Simulation summary

| crystal | symmetry | functional | result |
|---|---|---|---|
| EuRh2As2 | I4/mmm | r2SCAN meta-GGA | largest spin moment within a sphere 6.87 μB |
| BaZnMoF7 | P21/c | r2SCAN+U | largest spin moment within a sphere 1.71 μB; best other order less best altermagnet -0.3 meV per magnetic atom |
| NiNb3S6 | P6322 | r2SCAN meta-GGA | largest spin moment within a sphere 1.22 μB; best other order less best altermagnet -1.1 meV per magnetic atom |
| SrCaMn2O6 | Cmmm | r2SCAN+U | largest spin moment within a sphere 2.49 μB; best other order less best altermagnet -17 meV per magnetic atom |
| hexagonal gadolinia | P-3m1 | r2SCAN meta-GGA | largest spin moment within a sphere 6.84 μB |
| GdCd4O(BO3)3 | Cm | r2SCAN meta-GGA | largest spin moment within a sphere 6.84 μB |
| V13Al3 | Amm2 | r2SCAN meta-GGA | largest spin moment within a sphere 1.62 μB |
| Hf3Ag4 | I4/mmm | r2SCAN meta-GGA | largest spin moment within a sphere 0.20 μB |
| Mg4MnS5 | C2/m | r2SCAN meta-GGA | largest spin moment within a sphere 4.39 μB |
| FeTa2S6 | C2/m | r2SCAN+rVV10 | largest spin moment within a sphere 2.39 μB |
| LaUCl6 | P-6 | r2SCAN+U | largest spin moment within a sphere 2.78 μB |
| TlAgScBr6 | C2 | r2SCAN+rVV10 | largest spin moment within a sphere 0.26 μB |
| Ti2PdIn | P4/mmm | r2SCAN meta-GGA | largest spin moment within a sphere 0.81 μB |
| RbBeMnS3 | Cmcm | r2SCAN meta-GGA | largest spin moment within a sphere 3.63 μB; best other order less best altermagnet -25 meV per magnetic atom |
| NaOs2Br8 | P-1 | r2SCAN+rVV10 | largest spin moment within a sphere 0.25 μB |
| ScFeRhSi2 | I-4m2 | r2SCAN meta-GGA | largest spin moment within a sphere 1.42 μB |
| TlNpS2Cl | P21/m | r2SCAN+rVV10 | largest spin moment within a sphere 2.87 μB |
| Ag3Mn(PO4)2 | P-1 | r2SCAN+U | largest spin moment within a sphere 3.37 μB |
| niobium ditelluride | P63/mmc | r2SCAN+rVV10 | largest spin moment within a sphere 0.54 μB; mean spin splitting in the top 1 eV of filled states 0.002 eV; mean spin splitting in the bottom 1 eV of empty states 0.00 eV; largest spin polarisation of a current 0.0 %; best other order less best altermagnet -0.5 meV per magnetic atom |
| MnCoCuGe2 | Pmma | r2SCAN meta-GGA | largest spin moment within a sphere 3.23 μB |
| LaScMnGe2 | I-4m2 | r2SCAN meta-GGA | largest spin moment within a sphere 3.99 μB |
| TiMnSi4 | P2 | r2SCAN meta-GGA | largest spin moment within a sphere 2.30 μB |
| double perovskite Sr2YReO6 | - | r2SCAN meta-GGA | largest spin moment within a sphere 0.92 μB; best other order less best altermagnet -39 meV per magnetic atom |
| NiAlIO6 | P42nm | r2SCAN meta-GGA | largest spin moment within a sphere 1.64 μB; best other order less best altermagnet -17 meV per magnetic atom |
| MnPdTe | F-43m | r2SCAN meta-GGA | largest spin moment within a sphere 4.36 μB |
| Y2Cr4Ga3C3 | C2/c | r2SCAN meta-GGA | largest spin moment within a sphere 1.59 μB; best other order less best altermagnet -26 meV per magnetic atom |
| Sc2CrHfS6 | R3 | r2SCAN meta-GGA | largest spin moment within a sphere 3.30 μB |
| K3CrS3 | C2/m | r2SCAN+rVV10 | largest spin moment within a sphere 2.58 μB |
| TlSrMnBr5 | C2/c | r2SCAN+U+rVV10 | largest spin moment within a sphere 4.43 μB |
| Rb3NaNp2Se6 | C2/m | r2SCAN+rVV10 | largest spin moment within a sphere 3.06 μB |
| Cs4Mn3SnCl12 | Im-3m | r2SCAN+U+rVV10 | largest spin moment within a sphere 4.43 μB |
| Y3FeIn2Al3 | P-62m | r2SCAN meta-GGA | largest spin moment within a sphere 2.41 μB |